Computed values

Cs₃Sr₂UTe₆ (C2/m, #12), for T = 300 K
functional: r²SCAN+rVV10
phonon frequency below which 50% of the heat is carried for a grain size of 100 nm: 32 cm-1
phonon frequency below which 90% of the heat is carried for a grain size of 100 nm: 72 cm-1

Bi2PdO4 (P4/ncc), at 300 K
functional: r²SCAN
phonon frequency below which 50% of the heat is carried for a grain size of 100 nm: 44 cm-1
phonon frequency below which 90% of the heat is carried for a grain size of 100 nm: 164 cm-1

ordered GeSe₀.₅S₀.₅ (R3m, #160), for T = 300 K
functional: r²SCAN+rVV10
phonon frequency below which 50% of the heat is carried for a grain size of 100 nm: 72 cm-1
phonon frequency below which 90% of the heat is carried for a grain size of 100 nm: 110 cm-1

KAlAs2O7 (P-1), at 300 K
functional: r²SCAN
phonon frequency below which 50% of the heat is carried for a grain size of 100 nm: 112 cm-1
phonon frequency below which 90% of the heat is carried for a grain size of 100 nm: 396 cm-1

BiFeSe (Pbca), at 300 K
functional: r²SCAN
phonon frequency below which 50% of the heat is carried for a grain size of 100 nm: 38 cm-1
phonon frequency below which 90% of the heat is carried for a grain size of 100 nm: 66 cm-1

Na3CaMg3AlF14 (R-3m), at 300 K
functional: r²SCAN
phonon frequency below which 50% of the heat is carried for a grain size of 100 nm: 98 cm-1
phonon frequency below which 90% of the heat is carried for a grain size of 100 nm: 407 cm-1

Sr₂AlGeP (P2₁/m, #11), for T = 600 K
functional: r²SCAN+rVV10
phonon frequency below which 50% of the heat is carried for a grain size of 100 nm: 57 cm-1
phonon frequency below which 90% of the heat is carried for a grain size of 100 nm: 123 cm-1

Ba₂VSe₄ (P2₁/m, #11), for T = 300 K
functional: r²SCAN+rVV10
phonon frequency below which 50% of the heat is carried for a grain size of 100 nm: 38 cm-1
phonon frequency below which 90% of the heat is carried for a grain size of 100 nm: 188 cm-1

BiGaTe (Pm, #6), for T = 300 K
functional: r²SCAN+rVV10
phonon frequency below which 50% of the heat is carried for a grain size of 100 nm: 39 cm-1
phonon frequency below which 90% of the heat is carried for a grain size of 100 nm: 82 cm-1

Cu₃TaSe₃S (R3m, #160), for T = 600 K
functional: r²SCAN
phonon frequency below which 50% of the heat is carried for a grain size of 100 nm: 39 cm-1
phonon frequency below which 90% of the heat is carried for a grain size of 100 nm: 70 cm-1

KNaGdNbO₅ (P4/nmm, #129), for T = 300 K
functional: r²SCAN
phonon frequency below which 50% of the heat is carried for a grain size of 100 nm: 64 cm-1
phonon frequency below which 90% of the heat is carried for a grain size of 100 nm: 389 cm-1

Zn₃SeS₂ (Cc, #9), for T = 600 K
functional: r²SCAN
phonon frequency below which 50% of the heat is carried for a grain size of 100 nm: 56 cm-1
phonon frequency below which 90% of the heat is carried for a grain size of 100 nm: 122 cm-1

Sr₆CdHf(BO₃)₆ (R-3, #148), for T = 300 K
functional: r²SCAN
phonon frequency below which 50% of the heat is carried for a grain size of 100 nm: 50 cm-1
phonon frequency below which 90% of the heat is carried for a grain size of 100 nm: 159 cm-1

CaAl2S4 (Fddd), at 300 K
functional: r²SCAN
phonon frequency below which 50% of the heat is carried for a grain size of 100 nm: 67 cm-1
phonon frequency below which 90% of the heat is carried for a grain size of 100 nm: 246 cm-1

Bi₄SnSe₇ (P-3m1, #164), for T = 300 K
functional: r²SCAN+rVV10
phonon frequency below which 50% of the heat is carried for a grain size of 100 nm: 34 cm-1
phonon frequency below which 90% of the heat is carried for a grain size of 100 nm: 110 cm-1

Ti₃Ni₄Sb₄ (I-42m, #121), for T = 300 K
functional: r²SCAN
phonon frequency below which 50% of the heat is carried for a grain size of 100 nm: 72 cm-1
phonon frequency below which 90% of the heat is carried for a grain size of 100 nm: 149 cm-1